| formula | symmetry | experiment | theory | remark | formation energy per atom [eV atom⁻¹] |
|---|---|---|---|---|---|
| Zn3Sb2 | C2/m | Zn3Sb2 (phase not stated): formation enthalpy = -30.5 kJ/mol (298 K) | hybrid DFT (HSE06) | doubtful: it includes the strain energy of another functional's geometry | -0.08 |
| Ag4Ru5 | I4/mmm | - | DFT (r2SCAN) | - | 0.20 |
| Mg2SnSe4 | Fd-3m | - | DFT-PBEsol | - | -0.81 |
| PtCu5 | P4/mmm | - | BEEF-vdW | - | -0.05 |